Calculations on hexagonal Al3Hf3Ir2Rh (P-62m) with LDA (remark: doubtful: it includes the strain energy of another functional's geometry) yield a formation energy of -0.92 eV/atom.
With SG4, we obtain for orthorhombic Ge6Nb2Ti (C222) a formation energy of -0.56 eV/atom.
With LDA, we obtain for tetragonal Cl4I2TeTl2 (I4/m) (remark: doubtful: it includes the strain energy of another functional's geometry) a formation energy of -0.81 eV/atom.
With PBEsol, we obtain for tetragonal CaCu2Zn2 (I4/mmm) a formation energy of -0.13 eV/atom.
Calculations on Li3Hg2In3S8 (P-4) with SevenNet-0 (machine-learned potential) yield a formation energy of -0.74 eV/atom.
Calculations on orthorhombic Ti3V (Cmcm) with PET-MAD-S 1.6 (machine-learned potential) yield a formation energy of 0.07 eV/atom.
With LDA, we obtain for tetragonal Ag2Cu4Ni (I4mm) (remark: doubtful: it includes the strain energy of another functional's geometry) a formation energy of 0.07 eV/atom.
With PBEsol, we obtain for VSnO4 (I41md) a formation energy of -2.01 eV/atom.